Calculated properties

SiH3OCH3/HfSi(210) adsorption system (Si-terminated surface, crystal axes chosen so that b < c < a) by rev-vdW-DF2 → nearest surface Hf distance from adsorbate O 2.12 Å, nearest surface Hf distance from adsorbate Si 2.78 Å, nearest surface Hf distance from adsorbate H 1.96 Å, intra-adsorbate C–H bond length 1.10 Å, intra-adsorbate C–O bond length 1.44 Å, intra-adsorbate O–Si bond length 1.81 Å
Mo(CO)6 on an aminated monoclinic HfO2(001) slab with 3.8 bridging NH2 and 3.8 bridging OH per nm², associative (non-dissociative) adsorption at 0.95 nm⁻² by r2SCAN+rVV10 (remark: the surface is metastable, as it has a lower form) → minimum O-Hf distance between adsorbate O and surface Hf 3.02 Å